Simulation summary

A substitutional calcium impurity at the gallium site (Ca_Ga) in gallium nitride (charge 0, spin 1/2, about Cs symmetry, nucleus: Ga with 4 N at 1.94 to 1.96 Å, 3.4 Å from the atom with the most spin, mean of 2 alike) was studied in HSE06 (remark: the isotropic part lacks core polarization), where its gallium-69 hyperfine parameter along the principal axis of weakest coupling equals -4.46 MHz, its middle principal value of A(⁶⁹Ga) by magnitude equals -5.53 MHz and its ⁶⁹Ga A-tensor eigenvalue of largest magnitude equals -6.02 MHz.
Within HSE06, Ca on Ga's site in beta-Ga2O3 (C2/m) (charge +1, spin 1, on the Ga site with 6 O at a mean 2.00 Å, about C1 symmetry, nucleus: Ga with 4 O at 1.81 to 1.88 Å, 4.99 Å from the atom with the most spin) (remark: the isotropic part lacks core polarization) is found to have a gallium-69 hyperfine parameter along the principal axis of weakest coupling of -27.4 MHz, a middle principal value of A(⁶⁹Ga) by magnitude of -27.7 MHz and a ⁶⁹Ga A-tensor eigenvalue of largest magnitude of -28.7 MHz.